First-principles data

TiMoN2 [P-6m2]
functional: GGA-PBEsol
mass density: 6.404 g/cc
mean nearest-neighbor separation: 2.019 angstrom
cell parameter a: 3.496 angstrom
lattice parameter c: 4.209 angstrom
average Ti-site bond length (5 nearest neighbors): 2.053 angstrom

Al₄AsPO₃ [P6̄m2]
functional: GGA-PBE
mass density: 3.318 g/cc
mean nearest-neighbor separation: 2.164 angstrom
cell parameter a: 6.743 angstrom
lattice parameter c: 3.328 angstrom
average O-site bond length (4 nearest neighbors): 2.185 angstrom

Sr₂SnZrO₆ [Fm3̄m]
functional: r²SCAN
mass density: 5.766 g/cc
mean nearest-neighbor separation: 2.215 angstrom
cell parameter a: 8.214 angstrom
average Sn-site bond length (6 nearest neighbors): 2.040 angstrom

Sr₂HfSnO₆ [P4/mmm]
functional: DFT-LDA
mass density: 7.125 g/cc
mean nearest-neighbor separation: 2.184 angstrom
cell parameter a: 4.056 angstrom
lattice parameter c: 8.054 angstrom
average Hf-site bond length (6 nearest neighbors): 2.026 angstrom

GeNi₃Si₄ [R3]
functional: GGA-PBE
mass density: 5.732 g/cc
mean nearest-neighbor separation: 2.418 angstrom
cell parameter a: 6.153 angstrom
lattice parameter c: 9.569 angstrom
average Ge-site bond length (13 nearest neighbors): 2.789 angstrom

WP [P6₃mc]
functional: GGA-PBEsol
mass density: 11.24 g/cc
mean nearest-neighbor separation: 2.390 angstrom
cell parameter a: 2.998 angstrom
lattice parameter c: 8.148 angstrom
average P-site bond length (4 nearest neighbors): 2.399 angstrom
lab value: WP (MnP type, Pnma): density 12.06 g/cm³ (direct density measurement)

Hf3Ta2Se8Te2 [P3m1]
functional: PBE+D3(BJ)
mass density: 8.360 g/cc
mean nearest-neighbor separation: 2.664 angstrom
cell parameter a: 3.628 angstrom
lattice parameter c: 31.09 angstrom
average Ta-site bond length (6 nearest neighbors): 2.628 angstrom

Cr₄NbN₅ [Immm]
functional: GGA-PBEsol
mass density: 6.852 g/cc
mean nearest-neighbor separation: 2.035 angstrom
cell parameter a: 2.969 angstrom
b-axis length: 4.162 angstrom
lattice parameter c: 14.55 angstrom
average Cr-site bond length (6 nearest neighbors): 2.066 angstrom